At the harmonic transition-state theory on optB88-vdW//rev-vdW-DF2 level, (CH$_{3}$)$_{3}$CNH$_{2}$* dissociation to CH$_{3}$C(CH$_{2}$)(CH$_{3}$)NH$_{2}$* and H* on the Ir(111) surface at a Cp precoverage of 1.9 nm⁻² (lateral cell area: 1.61 nm²) (remark: the same calculation in rev-vdW-DF2 missed its lab check on clean surfaces' barriers; the layer has a lower arrangement that the search missed; may be too fast, as any rise to the separated fragments isn't counted) shows a log10 of the forward rate coefficient in s⁻¹ at 200 °C of 2.8, a log10 of the forward rate coefficient in s⁻¹ at 300 °C of 4.5 and a log10 of the forward rate coefficient in s⁻¹ at 400 °C of 5.6.